DFT results

Crystal	Space group	Method	Hole mass (harmonic mean over directions) [m_e]
Au3VSSe3	R3m	PBEsol+U	0.456